Simulation summary

DFT (r2SCAN) predicts that an O atom (bonded to 1 In, 1 Ga and 1 Zn; to 2 In, 1 Ga and 1 Zn without the defect; 1.89 Å from the defect) at interstitial H (charge -1; as a hydroxyl; nearest metals In at 2.4 Å, Ga at 2.5 Å, In at 2.5 Å, In at 2.6 Å and Zn at 2.7 Å) in amorphous In-Ga-Zn oxide (In:Ga:Zn = 4:1:1) (remark: such values missed their lab check; a learned potential made the glass; it may ionize in a larger cell; metals trap two of the electrons, and in HSE06 such forms are almost never as stable as charge +1; includes a lasting rearrangement of the glass) has an electric quadrupole coupling constant C_Q of the O-17 nucleus of 4.48 MHz and a quadrupolar asymmetry parameter ηQ of 0.78. LC-ωPBE-D3(BJ)/SMD//B3LYP-D4 predicts that H3PO4-assisted hydrolysis of the Si-O bond of Si(CH2SiH3)(OH)2-OSiH3 in water (cluster model of a low-k film or silane monolayer) (3 further explicit waters, etchant at 1 mol/L, associative path) (remark: this method missed its lab check) has a G(reactant complex) − G(separated reactants) at 25 °C of 17.0 kJ mol⁻¹, a G(adduct intermediate) − G(separated reactants) at 25 °C of 92.8 kJ mol⁻¹ and a G(product complex) − G(separated reactants) at 25 °C of 27.5 kJ mol⁻¹.